formula & space group & functional & result \\
\hline
BaPdSiGe2 & Fmm2 & HSE & electronic density of states near the Fermi level (within about 0.4 eV) 0.311 states/eV per atom \\
NbW & Cmmm & HSE & electronic density of states near the Fermi level (within about 0.2 eV) 0.606 states/eV per atom; average band velocity magnitude at E$_{F}$ 7.953 10⁵ m/s \\